Computed values

Calculations on CaGa3Pt (I4mm) with r²SCAN+rVV10 yield an enthalpy of formation of -0.71 eV per atom.